Simulation summary

| crystal | symmetry | method | calculated band gap [eV] |
|---|---|---|---|
| Cr2CaO6 | #12 | HSE06 | 2.55 |
| PbHgGdLi | #216 | r²SCAN | 0.00 |
| Ba2ScTaS6 | P21/c | r²SCAN | 1.09 |
| RbC10 | #204 | r²SCAN | 0.71 |
| Cs2Pd3P4O14 | #36 | HSE06 | 3.59 |
| Ag2NaK3H6 | #164 | HSE06 | 2.75 |
| Co4Fe3V2 | #12 | r²SCAN | 0.00 |
| KNOF2 | #62 | r²SCAN | 3.77 |
| C20H14ClNO4 | #2 | HSE06 | 3.37 |
| V4Cu3Te8 | #160 | HSE06 | 0.00 |
| Zr6Rb4BCl18 | #12 | HSE06 | 0.62 |
| ThHgF6 | #225 | HSE06 | 5.69 |